Formula  Symmetry  System  Theory  Remark  Result
NiPtSbO6  P4_2nm  121Sb Mössbauer spectroscopy  r2SCAN meta-GGA  -  Sb isomer shift relative to InSb 7.17 mm/s; Sb quadrupole coupling constant -2.45 mm/s; Vzz at the Sb nucleus 5.59 ×10²¹ V/m²; Sb quadrupolar asymmetry parameter ηQ 0.39
ytterbium zirconium arsenide YbZrAs2  R-3m  -  r2SCAN meta-GGA  -  CIE L* 70; CIELAB a* -3; b* 5; chroma in the CIE L*a*b* colour space 6
kurgantaite (SrCaB5O9Cl·H2O)  -  -  r2SCAN meta-GGA  -  energy offset between the first and second valence bands 0.18 eV
gold gallium telluride AuGaTe2  Pna2_1  -  r2SCAN+rVV10  -  density of states at the Fermi energy 0.002 per eV per atom
ScRh4In3 intermetallic  I4/mmm  -  r2SCAN meta-GGA  -  ħω_p (intraband, unscreened) 3.92 eV; minimum Drude plasma frequency over polarization directions 3.12 eV; energy of the lowest plasmon mode 13.09 eV; solar absorptivity of the opaque material 49 %; fraction of daylight transmitted by a 10-nm-thick film 27 %; width of the hyperbolic frequency range 0.00 eV
Tl5USe4  C2/m  -  r2SCAN+rVV10  -  E_f -0.73 eV/atom
mercury cadmium telluride HgCdTe2  Pnma  -  r2SCAN+rVV10  -  stiffness coefficient c44 3.7 GPa; stiffness coefficient c55 0.3 GPa; stiffness coefficient c66 2.2 GPa
MgPdZn intermetallic  Imma  -  r2SCAN meta-GGA  -  absorption cross section per particle volume (C_abs/V) for a small sphere immersed in water, 400 to 700 nm 23 μm²/μm³; absorption cross section per particle volume (C_abs/V) for a small sphere immersed in water, 700 to 1350 nm 4.1 μm²/μm³
calcium tin ruthenium oxide CaSnRuO6  P-31c  -  r2SCAN meta-GGA  -  distance between the nearest ruthenium and oxygen atoms 1.92 angstrom; distance between the nearest tin and oxygen atoms 2.06 angstrom; distance between the nearest calcium and oxygen atoms 2.38 angstrom
SrMgAgSn2 intermetallic  I-4m2  -  r2SCAN meta-GGA  -  ħω_p (intraband, unscreened) 4.16 eV; minimum Drude plasma frequency over polarization directions 3.47 eV; energy of the lowest plasmon mode 11.98 eV; solar absorptivity of the opaque material 51 %; fraction of daylight transmitted by a 10-nm-thick film 28 %; width of the hyperbolic frequency range 0.29 eV
SrMgPdZn intermetallic  R3m  -  r2SCAN meta-GGA  -  interband part of Im ε(ω) at a photon energy of 0.5 eV 60; interband part of Im ε(ω) at a photon energy of 0.75 eV 40; interband part of Im ε(ω) at a photon energy of 1 eV 25; interband part of Im ε(ω) at a photon energy of 1.25 eV 15; interband part of Im ε(ω) at a photon energy of 1.5 eV 9.7; interband part of Im ε(ω) at a photon energy of 2 eV 5.2
lithium zinc gallium fluoride LiZnGaF6  P4_2nm  -  r2SCAN meta-GGA  -  n(F 2p) per atom summed over filled states 5.7; occupied F 2p band centre relative to the VBM -2.29 eV
scandium cobalt nickel carbide ScCoNi2C  P4/mmm  -  r2SCAN meta-GGA  -  interband part of Im ε(ω) at a photon energy of 3 eV 12; interband part of Im ε(ω) at a photon energy of 5 eV 9.4
mullite-type Bi2Ga2Al2O9  -  -  r2SCAN shifted to the HSE06 gap  -  direct absorption edge (α = 1 μm⁻¹) 4.91 eV; theoretical E_onset − Eg 0.58 eV; direct absorption edge (α = 10 μm⁻¹) 5.44 eV; α_dir(589 nm) 0.00 per μm; ideal PCE at 0.5 μm absorber thickness (direct transitions only) 0.0 %
cerium cadmium phosphide CeCd3P3  P6_3/mmc  -  r2SCAN meta-GGA  -  hull distance 0.0 meV atom⁻¹; E_coh 3.13 eV/atom; density 5.62 g/cm^3
PtPS  Pbcn  -  r2SCAN+rVV10  elastically unstable  stiffness coefficient c44 97.3 GPa; stiffness coefficient c55 -0.9 GPa; stiffness coefficient c66 3.8 GPa
RbGeVI6  P312  -  r2SCAN+U+rVV10  -  electron effective mass for density of states calculations 8.1 m_0; effective density of states in the conduction band at 300 K 5.8e+20 cm⁻³; E(next same-spin CB) − E(lowest CB) 1.21 eV; absolute energy difference between the majority- and minority-spin conduction band edges 1.58 eV; hole effective mass 2.2 m_0; hole DOS mass mdh 2.1 m_0
Sr3Ag3Al  C2/m  -  r2SCAN meta-GGA  -  resistivity × MFP, worst axis 44.9 ×10⁻¹⁶ Ω m²
aluminum sulfide AlS  C2/m  -  r2SCAN+rVV10  -  effective mass of electrons 1.10 m_0
Nb6Mo5Fe intermetallic  Immm  -  r2SCAN meta-GGA  -  average Bader volume per Nb atom 15.1 Å³; average Bader volume per Mo atom 18.2 Å³; average Bader volume per Fe atom 15.2 Å³
Tl2CdSiSe4  I-42m  -  r2SCAN+rVV10  -  Vzz at the Se nucleus 21.2 ×10²¹ V/m²; Se quadrupolar asymmetry parameter ηQ 0.53
Tl3UGe2Se6  C2/m  -  HSE06 hybrid DFT  -  theoretical VBM–CBM gap 1.51 eV
thallium americium sulfide Tl5AmS4  C2/m  -  HSE06 hybrid DFT  -  theoretical smallest direct gap 1.63 eV
LaZn2Ga2  I4/mmm  -  r2SCAN meta-GGA  -  average Bader volume per La atom 22.9 Å³; average Bader volume per Zn atom 17.2 Å³; average Bader volume per Ga atom 20.1 Å³
scandium nickel iridium silicide Sc2NiIr3Si4  P-4m2  -  r2SCAN meta-GGA  -  CIE L* 75; CIELAB a* 6; b* 5; chroma in the CIE L*a*b* colour space 8
Sr2IrPdAl4 intermetallic  Amm2  -  r2SCAN meta-GGA  -  stiffness coefficient c11 119 GPa; stiffness coefficient c12 56.8 GPa; stiffness coefficient c13 33.5 GPa; stiffness coefficient c22 150 GPa; stiffness coefficient c23 21.7 GPa; stiffness coefficient c33 81.4 GPa
Bi2MgSe4  R-3m  -  r2SCAN+rVV10  -  mh* (ab plane) 0.61 m_0; m*h,∥c 0.44 m_0
BaNbRhAs2  I-4m2  -  r2SCAN meta-GGA  -  magnitude of e²qQ/h at the Nb site 55.3 MHz; max. NQR freq. (Nb) 9.22 MHz; Vzz at the Rh nucleus 6.73 ×10²¹ V/m²; Rh quadrupolar asymmetry parameter ηQ 0.00; Vzz at the As nucleus 9.05 ×10²¹ V/m²; As quadrupolar asymmetry parameter ηQ 0.55
ZrTiMoCu intermetallic  F-43m  -  r2SCAN meta-GGA  -  n(Zr 4d) per atom summed over filled states 3.2; normalized first moment of the occupied Zr 4d projected density of states about EF -2.23 eV; n(Ti 3d) per atom summed over filled states 2.8; normalized first moment of the occupied Ti 3d projected density of states about EF -1.64 eV; n(Mo 4d) per atom summed over filled states 5.7; normalized first moment of the occupied Mo 4d projected density of states about EF -1.68 eV
rubidium neptunium fluoride Rb2NpF7  C2/c  -  r2SCAN+U  -  average Bader volume per Rb atom 25.1 Å³; average Bader volume per Np atom 13.3 Å³; average Bader volume per F atom 14.1 Å³
LaPt4Ga intermetallic  Cmmm  -  r2SCAN meta-GGA  -  average Bader volume per La atom 20.0 Å³; average Bader volume per Pt atom 19.6 Å³; average Bader volume per Ga atom 12.1 Å³
calcium silver antimonide CaAg4Sb2  R-3m  -  r2SCAN meta-GGA  -  magnitude of e²qQ/h at the Sb site 46.6 MHz; max. NQR freq. (Sb) 14.0 MHz